compound, space group, system, functional, ΔQ in the one-dimensional configuration coordinate diagram (+2/+1) [amu^½ Å], largest atomic displacement between the +2 and +1 charge states [Å]
monoclinic HfO2, P21/c, "Sr on Hf's site, net spin 2 μB at charge +2 and 1 μB at charge +1, in a metastable form at charge +1", HISS, 3.12, 0.26